Computed values

Crystal	Symmetry	Theory	Result
TiRuO3	R-3, rhombohedral	PBEsol	calculated bandgap energy 0.18 eV
CaCuCN	P4/nmm, tetragonal	MACE-MPA-0 (machine-learned potential)	formation energy -0.42 eV per atom